Relaxed structures from a DFT study of these cases:
- the Ti-P pair (Ti on Ru's site and P on Ru's site) in Ru (P63/mmc); 96-site supercell
- Ti on Ru's site in Ru (P63/mmc); 96-site supercell
- P on Ru's site in Ru (P63/mmc); 96-site supercell

They can include metastable forms, forms that only their symmetry keeps from distorting, and reference structures, such as a clean host or a free molecule. Many lattices were held, and may come from another functional. Learned potentials proposed many of the starting structures, and made any amorphous part.

A supercell with Ti in place of Ru and P in place of Ru (1 P, 94 Ru and 1 Ti atoms), relaxed in r2SCAN:
96
Lattice="10.8325 0 0 -5.4162 9.3812 0 0 0 12.8055" pbc="T T T"
Ti 0.011 1.557 1.037
Ru 2.709 1.569 1.061
Ru 5.422 1.559 1.064
Ru 8.11 1.57 1.071
Ru -1.367 3.918 1.071
Ru 1.373 3.933 1.073
Ru 4.061 3.906 1.068
Ru 6.775 3.906 1.066
Ru 0.003 6.25 1.071
Ru -2.701 6.252 1.064
Ru 2.706 6.255 1.069
Ru 5.419 6.256 1.068
Ru -4.067 8.596 1.061
Ru -1.355 8.6 1.077
Ru 1.359 8.599 1.071
Ru 4.051 8.571 1.073
Ru 1.362 0.777 3.222
Ru 4.065 0.782 3.208
Ru 6.773 0.782 3.208
Ru 9.478 0.778 3.207
Ru 0.003 3.13 3.207
Ru 2.705 3.121 3.19
Ru 5.418 3.124 3.199
Ru 8.131 3.123 3.196
Ru -1.353 5.47 3.208
Ru 1.356 5.469 3.206
Ru 4.065 5.471 3.203
Ru 6.774 5.472 3.199
Ru -2.707 7.815 3.208
Ru -0.003 7.819 3.201
Ru 2.712 7.817 3.206
Ru 5.42 7.823 3.19
Ru 0.001 1.563 5.32
Ru 2.71 1.573 5.347
Ru 5.417 1.564 5.336
Ru 8.123 1.566 5.343
Ru -1.357 3.909 5.343
Ru 1.359 3.907 5.347
Ru 4.062 3.909 5.331
Ru 6.77 3.909 5.333
Ru -2.708 6.253 5.336
Ru 0 6.256 5.336
Ru 2.71 6.253 5.338
Ru 5.416 6.254 5.331
Ru -4.07 8.593 5.347
Ru -1.358 8.602 5.334
Ru 1.352 8.598 5.336
Ru 4.066 8.596 5.347
Ru 1.351 0.783 7.485
Ru 4.064 0.783 7.471
Ru 6.765 0.782 7.467
Ru 9.479 0.78 7.472
Ru 0.002 3.128 7.472
Ru 2.708 3.129 7.465
Ru 5.415 3.127 7.47
Ru 8.123 3.128 7.47
Ru -1.356 5.477 7.467
Ru 1.353 5.475 7.472
Ru 4.064 5.471 7.467
Ru 6.77 5.473 7.47
Ru -2.708 7.816 7.471
Ru -0.005 7.821 7.468
Ru 2.705 7.818 7.472
Ru 5.415 7.817 7.465
Ru 0.002 1.562 9.601
Ru 2.697 1.57 9.615
Ru 5.416 1.562 9.601
Ru 8.116 1.572 9.59
Ru -1.366 3.912 9.59
Ru 1.358 3.916 9.596
Ru 4.06 3.909 9.602
Ru 6.769 3.91 9.603
Ru -2.707 6.255 9.601
Ru -0.001 6.256 9.6
Ru 2.709 6.253 9.596
Ru 5.415 6.256 9.602
Ru -4.073 8.606 9.615
Ru -1.349 8.597 9.6
Ru 1.352 8.6 9.6
Ru 4.058 8.593 9.596
P 1.524 0.684 11.682
Ru 4.078 0.77 11.739
Ru 6.79 0.782 11.736
Ru 9.462 0.768 11.723
Ru 0.004 3.148 11.723
Ru 5.417 3.126 11.736
Ru 8.133 3.122 11.738
Ru 2.706 3.164 11.74
Ru -1.344 5.456 11.736
Ru 1.353 5.471 11.733
Ru 4.067 5.47 11.74
Ru 6.772 5.472 11.736
Ru -2.69 7.81 11.739
Ru -0.005 7.821 11.739
Ru 2.709 7.819 11.733
Ru 5.383 7.801 11.74

A supercell with Ti in place of Ru and P in place of Ru (1 P, 94 Ru and 1 Ti atoms), relaxed in r2SCAN:
96
Lattice="10.8325 0 0 -5.4162 9.3812 0 0 0 12.8055" pbc="T T T"
Ti 0.011 1.557 1.058
Ru 2.727 1.571 1.064
Ru 5.411 1.557 1.064
Ru 8.092 1.578 1.074
Ru -1.383 3.93 1.074
Ru 1.368 3.924 1.068
Ru 4.056 3.907 1.067
Ru 6.782 3.902 1.082
Ru -2.705 6.262 1.064
Ru -0.001 6.251 1.066
Ru 2.705 6.256 1.064
Ru 5.415 6.26 1.067
Ru -4.059 8.579 1.064
Ru -1.359 8.603 1.063
Ru 1.356 8.602 1.066
Ru 4.056 8.58 1.068
Ru 1.358 0.779 3.215
Ru 4.064 0.783 3.205
Ru 6.749 0.77 3.205
Ru 9.492 0.765 3.218
Ru 0.021 3.124 3.218
Ru 2.706 3.127 3.198
Ru 5.399 3.113 3.201
P 8.167 3.102 3.186
Ru -1.355 5.496 3.205
Ru 1.355 5.473 3.206
Ru 4.062 5.473 3.201
Ru 6.774 5.494 3.201
Ru -2.708 7.816 3.205
Ru 0.001 7.817 3.202
Ru 2.708 7.817 3.206
Ru 5.415 7.82 3.198
Ru 0.007 1.56 5.328
Ru 2.713 1.567 5.347
Ru 5.412 1.56 5.341
Ru 8.118 1.579 5.329
Ru -1.37 3.906 5.329
Ru 1.363 3.909 5.342
Ru 4.061 3.908 5.334
Ru 6.784 3.901 5.32
Ru -2.707 6.259 5.341
Ru 0.002 6.256 5.338
Ru 2.71 6.253 5.34
Ru 5.417 6.255 5.334
Ru -4.063 8.594 5.347
Ru -1.352 8.598 5.34
Ru 1.354 8.597 5.338
Ru 4.067 8.591 5.342
Ru 1.35 0.784 7.471
Ru 4.071 0.782 7.47
Ru 6.77 0.779 7.466
Ru 9.481 0.78 7.466
Ru 0.002 3.126 7.466
Ru 2.708 3.127 7.472
Ru 5.418 3.127 7.466
Ru 8.128 3.125 7.456
Ru -1.352 5.475 7.466
Ru 1.356 5.474 7.469
Ru 4.065 5.471 7.469
Ru 6.771 5.471 7.466
Ru -2.704 7.81 7.47
Ru 0.002 7.816 7.474
Ru 2.708 7.816 7.469
Ru 5.416 7.818 7.472
Ru -0.006 1.567 9.62
Ru 2.712 1.569 9.596
Ru 5.422 1.567 9.603
Ru 8.12 1.569 9.598
Ru -1.361 3.91 9.598
Ru 1.36 3.908 9.599
Ru 4.062 3.907 9.605
Ru 6.773 3.908 9.604
Ru -2.709 6.247 9.603
Ru -0.002 6.255 9.604
Ru 2.71 6.253 9.6
Ru 5.418 6.256 9.605
Ru -4.065 8.593 9.596
Ru -1.354 8.6 9.604
Ru 1.352 8.601 9.604
Ru 4.066 8.595 9.599
Ru 1.358 0.78 11.727
Ru 4.064 0.785 11.735
Ru 6.77 0.781 11.738
Ru 9.47 0.777 11.732
Ru 0 3.137 11.732
Ru 2.702 3.126 11.739
Ru 5.416 3.128 11.74
Ru -1.354 5.473 11.738
Ru 1.353 5.473 11.733
Ru 4.062 5.473 11.739
Ru 6.769 5.472 11.74
Ru -2.71 7.814 11.735
Ru 0 7.818 11.735
Ru 2.707 7.818 11.733
Ru 5.414 7.823 11.739
Ru 8.128 3.125 11.755
